Computed values

4H-SiC (P63mc), Mg on Si's site next to a vacancy of C, 4H polytype, charge +1, spin 1/2, on the hexagonal site of Si and the quasi-cubic site of C, about C1 symmetry, nucleus: C with 4 Si at 1.88 to 1.89 Å, 2.91 Å from the atom with the most spin, the 3rd highest in isotropic coupling's size of 3 such by DD-PBE0 on HSE06 geometries -> ¹³C isotropic hyperfine parameter a_iso 9.96 MHz, dipolar ¹³C hyperfine coupling constant T (A∥ = a_iso + 2T) 6.02 MHz, spin-up minus spin-down electron count in the atom's Voronoi cell 0.054 electrons
diamond (C), point defect Cu_C, charge -1, spin 1, about C2v symmetry, nucleus: C with 3 C at 1.50 Å and 1 Cu at 1.81 Å, 1.81 Å from the atom with the most spin, mean of 2 alike by DFT-HSE06 -> ¹³C isotropic hyperfine parameter a_iso 47.2 MHz, dipolar ¹³C hyperfine coupling constant T (A∥ = a_iso + 2T) 21.3 MHz, spin-up minus spin-down electron count in the atom's Voronoi cell 0.344 electrons, l = 0 projected spin population in the atom's PAW sphere 0.020 electrons, spin-up minus spin-down p occupation in the atom's PAW sphere 0.225 electrons
β-Si3N4 (P63/m), C on Si's site next to a vacancy of N, charge -2, spin 1/2, on the N site with 3 Si at a mean 1.74 Å, about C1 symmetry, nucleus: C with 2 N at 1.45 to 1.47 Å and 1 Si at 1.97 Å, part of the defect and with the most spin by DFT-HSE06 -> ¹³C isotropic hyperfine parameter a_iso 200 MHz, dipolar ¹³C hyperfine coupling constant T (A∥ = a_iso + 2T) 73.5 MHz, spin-up minus spin-down electron count in the atom's Voronoi cell 0.696 electrons, l = 0 projected spin population in the atom's PAW sphere 0.040 electrons, spin-up minus spin-down p occupation in the atom's PAW sphere 0.388 electrons
Si, S_Si–Cᵢ center, charge +1, spin 1/2, about Cs symmetry, nucleus: C with 1 S at 1.74 Å and 2 Si at 1.89 Å, part of the defect and with the most spin by PBEsol on HSE06 geometries (remark: another electronic state than HSE06's) -> ¹³C isotropic hyperfine parameter a_iso 9.55 MHz, dipolar ¹³C hyperfine coupling constant T (A∥ = a_iso + 2T) 9.14 MHz, spin-up minus spin-down electron count in the atom's Voronoi cell 0.100 electrons
α-quartz SiO₂ (P3₂21, no. 154), C_O–Ga_Si center, charge -1, spin 1, about C1 symmetry, nucleus: C with 1 Si at 1.77 Å and 1 Ga at 1.89 Å, part of the defect and with the most spin by PBEsol on HSE06 geometries -> ¹³C isotropic hyperfine parameter a_iso 96.7 MHz, dipolar ¹³C hyperfine coupling constant T (A∥ = a_iso + 2T) -34.8 MHz, spin-up minus spin-down electron count in the atom's Voronoi cell 1.649 electrons
monoclinic HfO₂, point defect C_O, charge +3, spin 1/2, on the O site with 3 Hf at a mean 2.08 Å, about C1 symmetry, nucleus: C with 2 O at 1.38 to 1.40 Å and 3 Hf at 2.31 to 2.63 Å, part of the defect and with the most spin by DD-PBE0 on HSE06 geometries -> ¹³C isotropic hyperfine parameter a_iso 90.8 MHz, dipolar ¹³C hyperfine coupling constant T (A∥ = a_iso + 2T) 59.4 MHz, spin-up minus spin-down electron count in the atom's Voronoi cell 0.542 electrons
beta-Ga₂O₃ (C2/m, no. 12), C_O–C_O center, charge -1, spin 1/2, on the O site with 3 Ga at a mean 1.87 Å and the O site with 3 Ga at a mean 1.87 Å, about C2h symmetry, nucleus: C with 1 C at 1.47 Å and 3 Ga at 1.99 Å, part of the defect and with the most spin, mean of 2 alike by DFT-HSE06 -> ¹³C isotropic hyperfine parameter a_iso 13.2 MHz, dipolar ¹³C hyperfine coupling constant T (A∥ = a_iso + 2T) 28.0 MHz, spin-up minus spin-down electron count in the atom's Voronoi cell 0.283 electrons, l = 0 projected spin population in the atom's PAW sphere 0.007 electrons, spin-up minus spin-down p occupation in the atom's PAW sphere 0.147 electrons